Calculated properties

β-InSe [P63/mmc] (started as P63/mmc) was studied in PET-MAD-S 1.6+D3(BJ) (machine-learned potential), where its stiffness matrix element C44 equals 8.49 GPa and its Hill-averaged Poisson ratio equals 0.278. BaBiPO6 [P312] was studied in GGA-PBEsol (remark: without LO-TO splitting), where its maximum zone-center phonon frequency (no LO-TO splitting) equals 694 cm^-1.